1. In(NMe2)3 adsorbed on bare bixbyite In2O3(111), molecular adsorption, coverage 0.56 nm⁻²: r²SCAN+rVV10 length of the shortest adsorbate-to-surface N-In bond 2.36 angstrom, length of the shortest adsorbate-to-surface In-O bond 2.15 angstrom, maximum change in In–N bond length upon adsorption 0.116 angstrom, maximum change in C–N bond length upon adsorption 0.028 angstrom, maximum change in C–H bond length upon adsorption -0.016 angstrom